[LAK on r²SCAN geometries] amorphous oxide with a metal composition of In:Ga:Zn = 2:3:1, In atom (neighbours O at 2.03, 2.09 and 2.10 Å; H at 1.72 Å; nearest metal In at 3.16 Å; 1.72 Å from the defect) at an O vacancy holding two H (charge 0; as two H on metals; the missing O was bonded to 2 In and 1 Ga; nearest metals Ga at 1.8 Å, In at 2.1 Å, In at 2.5 Å, Ga at 3.0 Å and Zn at 3.0 Å) (remark: such values missed their lab check, which had only other elements; a learned potential made the glass): C_Q(¹¹⁵In) = -300 MHz, η (EFG) = 0.53
[ωB97M-V/SMD//B3LYP-D4] ZrF3-NHZr(OH)3 + H2O2 reaction (aq, Zr–N cleavage, O–O retained, cluster model of oxidized Zr nitride surface), 3 extra explicit H2O, [etchant] = 1 M, incoming ligand coordinates to the metal first (remark: this method missed its lab check; the metal has fewer neighbors than in many solids, so may react far more easily than its film; the metal may hold too few waters; ωB97M-V's barriers on metals are below measured ones; forms with a further bridge, which can be much lower, were left out): Gibbs free energy of activation ΔG‡ at 25 °C for the greatest climb from the reactants or any previously reached minimum = 68.2 kJ/mol, log10 of the Eyring rate constant per bond (s⁻¹) at 25 °C and 1 M etchant = 0.8